H-terminated Ge(111) with one H per top-layer Ge atom, etch step (*Ge)3Ge(OCH3) + HCl(g) → (*Ge)2GeCl(OCH3) + *GeH (HCl breaking the Ge-Ge back bond), cell area 1.25 nm² | rev-vdW-DF2//r2SCAN+rVV10 (remark: not checked against measurements) | adsorption energy before reaction (negative if bound) -0.43 eV | reaction energy (from the separated reactants to the product) 0.22 eV
α-cristobalite SiO2(101) with single silanols (one OH per surface Si) at 4.9 per nm², reaction O-Mn(iPr-amd)* + H2S → O-Mn(SH)* + HiPr-amd (co-reactant's ligand exchange; following O-H* + Mn(iPr-amd)2 → O-Mn(iPr-amd)* + HiPr-amd; the grafted Mn is bonded to one O and one OH of the surface; iPr-amd = N,N'-diisopropylacetamidinato), surface supercell of 1.63 nm² | HSE06-D3(BJ)//r2SCAN+rVV10 (remark: not checked against measurements) | adsorption energy before reaction (negative if bound) -0.47 eV | reaction energy (from the separated reactants to the separated products) 0.36 eV | reaction energy (from the separated reactants to the separated products, at the best site found) 0.15 eV | reaction energy (from the separated reactants to the adsorbed products, before desorption) -1.55 eV | desorption energy of the gaseous product 1.91 eV
Si(100)-(2×1):Br with one Br per dimer atom, etch step (*Si)2(*SiBr)SiBr + H2O(g) → (*Si)2(*SiBr)Si(OH) + HBr(g) (H2O replacing Br), in-plane cell area of 1.18 nm² | r2SCAN+rVV10 (remark: not checked against measurements) | adsorption energy before reaction (negative if bound) -0.31 eV | reaction energy (from the separated reactants to the separated products) 0.10 eV | reaction energy (from the separated reactants to the adsorbed products, before desorption) -0.18 eV | desorption energy of the gaseous product 0.29 eV
β-Si3N4(0001) (θ_F = 6.0 nm⁻², θ_NH = 6.0 nm⁻²), ligand transfer F* + HBr → Br* + HF, which hands Br to a top Si atom (originally bonded to 3 N and 1 F), cell area 1.50 nm² | RPBE//r2SCAN+rVV10 (remark: not checked against measurements) | adsorption energy before reaction (negative if bound) 0.11 eV | reaction energy (from the separated reactants to the separated products) 0.79 eV | reaction energy (from the separated reactants to the adsorbed products, before desorption) 0.87 eV | desorption energy of the gaseous product -0.08 eV